Simulation summary

amorphous form of InGaZnO4, O atom (bonded to 2 Ga and 1 Zn; 3.67 Å from the defect) at an O vacancy holding one H (charge -1; as H on metal; the missing O was bonded to 2 Ga and 2 Zn; nearest metals Zn at 2.0 Å, Ga at 2.0 Å, Zn at 2.0 Å, Ga at 2.4 Å and Zn at 3.3 Å); HSE06 on r2SCAN geometries (remark: such values missed their lab check; a learned potential made the glass; metals trap two of the electrons, and in HSE06 such forms are almost never as stable as charge +1); ¹⁷O QCC (C_Q) 4.71 MHz